Compound & Space group & System & Functional & Remark & Result \\
\hline
2H-tungsten ditelluride & - & Y-on-W substitution ($\mathrm{Y_{W}}$), 1/8 substitution & r²SCAN+rVV10 & - & computed energy of the lowest unoccupied state relative to the highest occupied state 0.000 eV \\
kesterite Cu2ZnGeS4 & I-4 & Mo substituting for Zn, 1 in 4 & HISS & - & computed energy of the lowest unoccupied state relative to the highest occupied state 1.104 eV \\
monoclinic MgFeF$_4$ & C2/c & Cl-on-F substitution ($\mathrm{Cl_{F}}$) (next to 1 Fe and 2 Mg), 1/16 substitution & HSE06 & - & computed energy of the lowest unoccupied state relative to the highest occupied state 3.927 eV; total magnetization of the cell 16 μB; maximum local spin moment 3.603 μB \\
In4NP3 & Pmm2 & - & HSE06 & - & computed energy of the lowest unoccupied state relative to the highest occupied state 0.200 eV \\
orthorhombic ordered CdS$_{0.625}$Se$_{0.125}$Te$_{0.25}$ & Pmm2 & As-on-Te substitution ($\mathrm{As_{Te}}$), 1/4 substitution & HISS & - & computed energy of the lowest unoccupied state relative to the highest occupied state 0.000 eV \\
trigonal GaAl$_5$As$_2$Sb$_4$ & P3m1 & Mg-on-Ga substitution ($\mathrm{Mg_{Ga}}$), 1/4 substitution & GGA-PBEsol & doubtful: the moment doesn't fit the electron count, so bands are partly filled on this k-mesh & computed energy of the lowest unoccupied state relative to the highest occupied state 0.000 eV \\
monoclinic ordered InP$_{0.5}$As$_{0.375}$Sb$_{0.125}$ & Cm & Hg-on-In substitution ($\mathrm{Hg_{In}}$) (site 7 of 8), 1/16 substitution & GGA-PBEsol & - & computed energy of the lowest unoccupied state relative to the highest occupied state 0.000 eV \\
Y4Ge7 & P21 & neutral Ge vacancy (site 3 of 4), 44-atom cell & GGA-PBEsol & - & computed energy of the lowest unoccupied state relative to the highest occupied state 0.000 eV \\
trigonal SnPt$_2$S$_4$Se$_2$ & P3m1 & - & vdW-DF-cx & doubtful: it relaxed to a cell whose proportions differ from the given one's by over 8% & computed energy of the lowest unoccupied state relative to the highest occupied state 0.141 eV \\
cubic Li$_2$CaGe & Fm$\bar{3}$m & Cd-on-Li substitution ($\mathrm{Cd_{Li}}$), 1/32 substitution & GGA-PBEsol & - & computed energy of the lowest unoccupied state relative to the highest occupied state 0.000 eV \\
tetragonal Cu$_2$ZnGeTe$_4$ & I$\bar{4}$ & - & TPSSh & - & computed energy of the lowest unoccupied state relative to the highest occupied state 0.390 eV \\
orthorhombic CsPdCl$_3$ & Ibam & Cu-on-Pd substitution ($\mathrm{Cu_{Pd}}$), 1/8 substitution & HSE06 & - & computed energy of the lowest unoccupied state relative to the highest occupied state 2.831 eV; total magnetization of the cell 1 μB; maximum local spin moment 0.602 μB \\
Ag2CdGeS4 & Pmn21 & Bi substituting for Cd, 1 in 4 & DD-RSH-CAM & - & computed energy of the lowest unoccupied state relative to the highest occupied state 1.196 eV; total magnetization of the cell 1 μB; maximum local spin moment 0.304 μB \\
orthorhombic iron disilicide & Cmce & W-on-Fe substitution ($\mathrm{W_{Fe}}$) (site 1 of 2), W doping level: 12.5% & vdW-DF & - & computed energy of the lowest unoccupied state relative to the highest occupied state 0.274 eV \\
rhombohedral ordered In$_{0.375}$Ga$_{0.125}$Al$_{0.5}$N & R$\bar{3}$m & P-on-N substitution ($\mathrm{P_{N}}$) (next to 6 Al), P doping level: 12.5% & HSE06 & doubtful: the cell isn't fully relaxed & computed energy of the lowest unoccupied state relative to the highest occupied state 0.000 eV \\
cubic La$_5$Ru$_3$Ga$_2$ & I2$_1$3 & neutral Ru-on-La antisite defect ($\mathrm{Ru_{La}}$) (4-fold site), simulation box of 40 atoms & HSE06 & - & computed energy of the lowest unoccupied state relative to the highest occupied state 0.000 eV \\